Computed values

Within PBEsol+D3(BJ), a freestanding sheet of MoSTe (remark: doubtful) is found to have an E_vac − E_CBM of 4.8 eV.
Within PBE, a freestanding sheet of HfSe3 (at the lattice parameters of HfTe3) is found to have an E_vac − E_CBM of 4.5 eV.
A freestanding sheet of PbBr2 was studied in PBEsol, where its E_vac − E_CBM equals 4.3 eV.
A freestanding sheet of ZrSnS4 (at the lattice parameters of TiSnS4) was studied in optB88-vdW, where its E_vac − E_CBM equals 6.4 eV.
A freestanding sheet of GaTe was studied in r2SCAN, where its E_vac − E_CBM equals 3.7 eV.
A freestanding sheet of MoO3 was studied in revPBE, where its E_vac − E_CBM equals 6.5 eV.
A freestanding sheet of NiO2 (in-plane εxx = εyy = +3%) was studied in HSE06, where its E_vac − E_CBM equals 6.8 eV.
A freestanding sheet of InGaTe2 was studied in PBE (remark: doubtful), where its E_vac − E_CBM equals 4.1 eV.